First-principles data

formula & case & method & remark & result \\
\hline
pristine Cu(111) & reaction Ru(tmm)(CO)3 → Ru(tmm)(CO)2* + CO* (Ru(tmm)(CO)3 = tricarbonyl(trimethylenemethane)ruthenium) at a full inhibitor layer of butylamine (bound by BuNH2 → C4H10N* + ½ H2; 6.1 per nm²), less one molecule per cell,, in-plane cell area 1.48 nm², pressure of the gas 10 Pa & transition-state theory on r²SCAN+rVV10 & not checked against measurements; an unconfirmed saddle; with estimated vibrations & log10 of the pre-exponential factor for the reaction from the adsorbed state in s⁻¹ at 250 °C 12.6; log10[k(250 °C)/s⁻¹] for the adsorbed precursor state reacting -10.9; log10(k$_{rev}$/s⁻¹) at 250 °C 11.6; log10 of the gross forward rate per site in s⁻¹ at 250 °C, not corrected for the reverse reaction -20.3 \\
bare W(110) & reaction [C4H9S]* + SiH2(NEt2)2 → NEt2* + [C4H9S]SiH2(NEt2) (SiH2(NEt2)2 = bis(diethylamino)silane) at a full inhibitor layer of butanethiol (bound by BuSH → C4H9S* + ½ H2; 6.1 per nm²), 1.48 nm² cell, gas at 10 Pa & transition-state theory on r²SCAN+rVV10 & not checked against measurements; from a constrained structure, not a true saddle; with estimated vibrations & log10 of the pre-exponential factor for the reaction from the adsorbed state in s⁻¹ at 250 °C 11.5; log10[k(250 °C)/s⁻¹] for the adsorbed precursor state reacting -77.4 \\
pristine TiN(100) & reaction [C4H9S]* + MoO2Br2 → Br* + [C4H9S]MoO2Br at a full inhibitor layer of butanethiol (bound by BuSH → C4H9S* + ½ H2; 5.6 per nm²), in-plane cell area 1.78 nm², pressure of the gas 10 Pa & transition-state theory on r²SCAN+rVV10 & not checked against measurements; from a constrained structure, not a true saddle; the reference layer relaxed to a lower form; the top may be a constrained point on the way into the layer; with estimated vibrations & log10 of the pre-exponential factor for the reaction from the adsorbed state in s⁻¹ at 400 °C 11.5; log10[k(400 °C)/s⁻¹] for the adsorbed precursor state reacting -2.6 \\
bare Ru(0001) & reaction CoCp(CO)2 → C7H4CoO2* + H* (by C-H scission; CoCp(CO)2 = dicarbonyl(cyclopentadienyl)cobalt) at a full inhibitor layer of acetic acid (bound by AcOH → C2H3O2* + ½ H2; 7.6 per nm²), 1.57 nm² cell, gas at 10 Pa & transition-state theory on r²SCAN+rVV10 & not checked against measurements; a structure isn't fully relaxed; a surface atom is drawn up, over an unknown barrier; from a constrained structure, not a true saddle; the inhibitors move aside, over an unknown barrier; with estimated vibrations & log10 of the pre-exponential factor for the reaction from the adsorbed state in s⁻¹ at 250 °C 11.6; log10[k(250 °C)/s⁻¹] for the adsorbed precursor state reacting -48.6 \\